DFT results

A surface Ru atom (bonded to H and 9 Ru; level with the adsorbate-free surface's top heavy atom; one of 2 alike) beside the adsorbed product of the step NMe2* → MeN=CH2* + H* (earlier: NMe2 is adsorbed alone) on clean Ru(0001) surface (θ = 0.99 nm⁻²) was studied in r2SCAN ΔSCF on r2SCAN+rVV10 geometries (remark: its lab check passed, but had no case like this; the product may have lower forms), where its Ru 3d5/2 binding energy (referenced to the Fermi level, calibrated to one measured line) equals 279.69 eV, its E$_{B}$(Ru 3d5/2) − E$_{B}$(substrate Ru 3d5/2) equals -0.31 eV, its initial-state contribution to the substrate-referenced ruthenium 3d5/2 binding-energy shift equals -0.23 eV and its final-state term of ΔE$_{B}$(Ru 3d5/2) relative to the substrate peak equals -0.08 eV. Within rev-vdW-DF2, Co$_{5}$B$_{16}$ (cobalt boride) [No. 51] (remark: not checked against measurements) is found to have a ΔG$_{f}$(200 °C), harmonic approximation of -0.175 eV atom⁻¹, a ΔG$_{f}$(300 °C), harmonic approximation of -0.176 eV atom⁻¹ and a ΔG$_{f}$(400 °C), harmonic approximation of -0.177 eV atom⁻¹. a free-standing (-101) slab of monoclinic (P21/c) HfO$_{2}$ with 8 cation layers (relaxed in-plane lattice parameters, as-cut surface areas, clean surfaces) was studied in one-shot HSE06 on r2SCAN+rVV10 orbitals and geometries (remark: not checked against measurements; the k-mesh can miss a band edge), where its ionisation energy (mean of both faces) equals 7.90 eV, its electron affinity averaged over both surfaces equals 2.04 eV and its calculated electronic band gap (counting any surface states) equals 5.86 eV. decomposition of adsorbed RhCl(PF3)2 to adsorbed RhCl(PF3) and adsorbed PF3 on the Rh(111) surface was studied in harmonic transition-state theory on rev-vdW-DF2 (remark: this method missed its lab check on barriers; it probably has a faster way to split), where its 200 °C forward rate constant, log10(k/s⁻¹) equals 11.8, its 300 °C forward rate constant, log10(k/s⁻¹) equals 12.0, its 400 °C forward rate constant, log10(k/s⁻¹) equals 12.2, its log10(k$_{rev}$/s⁻¹) at 300 °C, per site at unit coverages equals 8.3 and its log₁₀ of the surface reaction probability per collision from the gas phase at 300 °C equals 0.0. Within r2SCAN+rVV10, a free-standing (100) film of 2 cation layers cut from polar orthorhombic (Pca21) Hf0.5Zr0.5O2 (polar axis c, Hf and Zr in alternate planes, in-plane lattice relaxed, with areas as cut, bare, faces named by its polarization as cut) (remark: not checked against measurements; the film left that phase as it relaxed, and what it became depends on the search) is found to have an average net cation charge from Bader analysis in cation layer 1, counted from the face with positive bound charge of 2.60 e and an average net cation charge from Bader analysis in cation layer 2, counted from the face with positive bound charge of 2.60 e. the reactant complex for the gas-phase reaction of MoOF$_{4}$ with Si(OH)(CH$_{3}$)(OSiH$_{3}$)$_{2}$ to form Mo(OSi(CH$_{3}$)(OSiH$_{3}$)$_{2}$)(OH)F$_{4}$ (singlet; second reactant: a molecular model of a silanol beside a methyl; surface modeled: a low-k organosilicate) was studied in ωB97X-D3(BJ), where its ΔS(298 K, 1 bar) relative to separated reactants equals -178.7 J/(mol K) and its q$_{Hirshfeld}$ (first reactant fragment) equals -0.10 e. Within rev-vdW-DF2, the reaction CHNH* → CH* + NH* on Ir(111) is found to have a C–N distance in the transition state, breaking bond of 1.91 Å, a ν‡ (magnitude of the imaginary frequency, fixed slab) of 602 cm-1, a net Bader charge on the adsorbate in the activated complex of -0.59 e and a zero-point vibrational energy correction to the forward reaction barrier of -0.10 eV. the reaction IrF$_{3}$(OH)(g) + e⁻ → IrF$_{3}$(g) + OH⁺(g) + 2e⁻ was studied in CCSD(T)//ωB97X-D3(BJ) (remark: not checked against measurements), where its 0 K thermochemical threshold energy equals 16.14 eV. Within HSE06 on r2SCAN+rVV10 geometries, Ca-doped polar orthorhombic HfO$_{2}$ (Pca2₁) with Ca on 3.12% of cation sites and charge-compensating vacancies on 1.56% of O sites ((111)-oriented film at +1% epitaxial strain, biaxial, one Hf$_{31}$CaO$_{63}$ special quasirandom structure, uniform switching through the Pbcm phase, oxygen ions passing through the cation planes) is found to have a calculated electronic band gap (at the transition state) of 5.05 eV. An O atom (bonded to 2 In and 1 Ga; 3.58 Å from the defect) at interstitial H (charge -1; as a hydroxyl; nearest metals Ga at 2.4 Å, Ga at 2.5 Å, In at 2.7 Å, Ga at 2.8 Å and In at 3.0 Å) in In-Ga-O in the amorphous phase (In:Ga at. ratio 3:1) was studied in r2SCAN (remark: not checked against measurements; a learned potential made the glass; it may ionize in a larger cell; metals trap two of the electrons, and in HSE06 such forms are almost never as stable as charge +1; includes a lasting rearrangement of the glass; without the cell's charged background, about 0.2 eV higher per unit of positive charge; with the core hole its sign may differ), where its initial-state contribution to the O 1s binding energy shift from the average over O atoms in the defect-free film equals -0.26 eV and its change in the atom's initial-state O 1s binding energy on introducing the defect equals -0.11 eV. P6_3mc ZnO (biaxially strained (0%) (0001) film, coherent polarization reversal through the layered hexagonal phase) was studied in LDA, where its spontaneous polarisation along c, taken as half the switched charge equals 88.1 μC/cm². Within RPBE-D3//r2SCAN+rVV10, CH$_{4}$ adsorbate on a clean GaN(10-10) substrate (coverage 1.01 × 10¹⁴ cm⁻², molecular state) (remark: not checked against measurements) is found to have an adsorption energy, defined as E(adsorbate/surface) − E(surface) − E(free adsorbate) of -0.21 eV.